Computed values

[r²SCAN] Mn3Ga4 (C2/m): logarithmic derivative of the magnetic moment with respect to volume = 0.87, modulus of hydrostatic compression = 76.3 GPa
[r²SCAN] Sc3Zr3MnSb2 (P-62m): logarithmic derivative of the magnetic moment with respect to volume = 2.22, modulus of hydrostatic compression = 73.2 GPa
[r²SCAN] V6AlGe (Pm-3): logarithmic derivative of the magnetic moment with respect to volume = 0.40, modulus of hydrostatic compression = 183 GPa
[r²SCAN] La4Y4Sc (I4/mmm): logarithmic derivative of the magnetic moment with respect to volume = 2.03
[r2SCAN+U] La2NiMnO6 (P21/c): logarithmic derivative of the magnetic moment with respect to volume = 0.22, modulus of hydrostatic compression = 167 GPa
[r²SCAN] MgCoNi (Amm2): logarithmic derivative of the magnetic moment with respect to volume = 0.80, modulus of hydrostatic compression = 126 GPa
[r²SCAN] MnIr7 (Fm-3m): logarithmic derivative of the magnetic moment with respect to volume = 0.82, modulus of hydrostatic compression = 333 GPa
[r2SCAN+U+rVV10] MgV8O20 (Pm): logarithmic derivative of the magnetic moment with respect to volume = 0.26, modulus of hydrostatic compression = 47.9 GPa
[r²SCAN] Gd3Sn7 (Cmmm): logarithmic derivative of the magnetic moment with respect to volume = 0.04, modulus of hydrostatic compression = 61.0 GPa
[r²SCAN] YSc4In5 (P4/mmm): logarithmic derivative of the magnetic moment with respect to volume = 0.25, modulus of hydrostatic compression = 68.1 GPa
[r²SCAN] Sc2Co5GeB2 (P4/mbm): logarithmic derivative of the magnetic moment with respect to volume = 3.67, modulus of hydrostatic compression = 195 GPa
[r²SCAN] Ca2NiIr3 (R-3m): logarithmic derivative of the magnetic moment with respect to volume = 3.69, modulus of hydrostatic compression = 158 GPa
[r²SCAN] BaCa3Cu (Pm-3m): logarithmic derivative of the magnetic moment with respect to volume = 0.18, modulus of hydrostatic compression = 20.0 GPa
[r²SCAN] LuGa (Cmcm): logarithmic derivative of the magnetic moment with respect to volume = -0.45, modulus of hydrostatic compression = 79.0 GPa
[r²SCAN] Sc4Mg2Hf (Cmmm): logarithmic derivative of the magnetic moment with respect to volume = 1.05, modulus of hydrostatic compression = 50.6 GPa
[r²SCAN] AgMn3Sn2S8 (R3m): logarithmic derivative of the magnetic moment with respect to volume = 0.28, modulus of hydrostatic compression = 68.5 GPa
[r²SCAN] YSc2ZrO (P4/mmm): logarithmic derivative of the magnetic moment with respect to volume = 3.89, modulus of hydrostatic compression = 76.9 GPa
[r²SCAN] Cu3GeF8 (C222): logarithmic derivative of the magnetic moment with respect to volume = -0.02, modulus of hydrostatic compression = 41.0 GPa
[r²SCAN] VCoAl2 (P4/mmm): logarithmic derivative of the magnetic moment with respect to volume = 8.31, modulus of hydrostatic compression = 159 GPa
[r2SCAN+U] iron(II) pyrophosphate (P-1): logarithmic derivative of the magnetic moment with respect to volume = 0.04, modulus of hydrostatic compression = 93.8 GPa
[r2SCAN+U] LiFe(SeO3)2 (I-42d): logarithmic derivative of the magnetic moment with respect to volume = -0.01, modulus of hydrostatic compression = 44.5 GPa
[r2SCAN+U] CaMnSbO6 (P-31c): logarithmic derivative of the magnetic moment with respect to volume = 0.39, modulus of hydrostatic compression = 98.8 GPa
[r²SCAN] La2Co3RuSi4 (P-4m2): logarithmic derivative of the magnetic moment with respect to volume = 1.84, modulus of hydrostatic compression = 112 GPa
[r²SCAN] Y5Ru (C2/m): logarithmic derivative of the magnetic moment with respect to volume = 0.50, modulus of hydrostatic compression = 47.2 GPa
[r²SCAN] Ni5Rh3 (I-4m2): logarithmic derivative of the magnetic moment with respect to volume = 1.04, modulus of hydrostatic compression = 223 GPa
[r²SCAN] CeCu2Ge2 (I4/mmm): logarithmic derivative of the magnetic moment with respect to volume = 0.78, modulus of hydrostatic compression = 101 GPa
[r2SCAN+rVV10] BaSrCuAl (R3m): logarithmic derivative of the magnetic moment with respect to volume = -5.37, modulus of hydrostatic compression = 15.8 GPa
[r²SCAN] Ni3CoSe4 (P-43m): logarithmic derivative of the magnetic moment with respect to volume = 0.95, modulus of hydrostatic compression = 51.9 GPa
[r2SCAN+U] AgCr(PO4)2 (P-1): logarithmic derivative of the magnetic moment with respect to volume = 0.07, modulus of hydrostatic compression = 56.3 GPa
[r²SCAN] Ni3Ir (C2/m): logarithmic derivative of the magnetic moment with respect to volume = 1.41, modulus of hydrostatic compression = 244 GPa
[r²SCAN] Cu2VGe (P4/mmm): logarithmic derivative of the magnetic moment with respect to volume = 4.82, modulus of hydrostatic compression = 133 GPa
[r²SCAN] Ag5OF4 (I4/m): logarithmic derivative of the magnetic moment with respect to volume = 0.18, modulus of hydrostatic compression = 75.6 GPa